[DFT-HSE06] SnCaS2 in P4/mmm, No. 123, ε_biax = +3% in the (001) plane, all other strains zero: strain energy per atom = 18.43 meV atom⁻¹, average in-plane normal stress (+ tensile, − compressive) = 3.868 GPa
[r2SCAN+rVV10] Fe2Ga2S5 in P-3m1, -1.2% uniaxial strain along [11-20] (remark: not the ground state): mean atomic volume = 18.9 Å³ per atom
[DFT-r2SCAN] Ru2Cu in I4/mmm, on the lattice of Ru2Pt: electron-phonon resistivity at 300 K = 10.4 micro-ohm cm
[r2SCAN+D3(BJ)] Ge3Ga3Sb3SeS2 in P31m, No. 157 (remark: doubtful): m_h* (harmonic average over directions) = 0.309 mₑ